Crystal & Case & Functional & Remark & Adsorption energy (negative if bound) [eV] & Change in adsorption energy from the clean surface (positive if weaker) [eV] \\
\hline
I adatom on the Si-terminated (011) facet of IrSi, with lattice parameters b < a < c and 8.3 I atoms per nm² preadsorbed & surface cell area 1.57 nm² & r2SCAN+rVV10//rev-vdW-DF2 & the same calculation in rev-vdW-DF2 missed its lab check on clean surfaces; the layer rearranges into a higher form than its reference, and a lower one may exist & -1.15 & 1.52 \\